Computed values

HSE06 ΔSCF run on pseudomorphic Si0.5Ge0.5 on Si(001), Ge atom (bonded to 3 Si at 2.41 to 2.43 Å; 2.1 Å from the defect's centre; 1.9 Å into the Si0.5Ge0.5 from the interface) at a Si vacancy (charge -2; 0.7 Å into the Si0.5Ge0.5 from the interface) in a stack (remark: atoms' shifts narrowly missed their lab check; one small model of the interface) finished: Ge 2p core-level shift relative to the mean binding energy inside defect-free Si0.5Ge0.5 = -1.29 eV
HSE06 ΔSCF on r²SCAN geometries run on germanium-I, In–In complex (In_Ge–In_Ge), at the measured lattice, charge 0, atom: Ge with 3 Ge at 2.43 to 2.46 Å and 1 In at 2.54 Å, 2.5 Å from the defect (remark: such values missed their lab check; one k-point can split like atoms by about 0.3 eV) finished: ΔE_B(Ge 2p) relative to the perfect crystal = -0.34 eV